Simulation summary

## Au2In6Sn (space group P-3m1)
DFT (PBEsol) results
density of states within about 0.2 eV of the Fermi energy: 0.341 states/eV per atom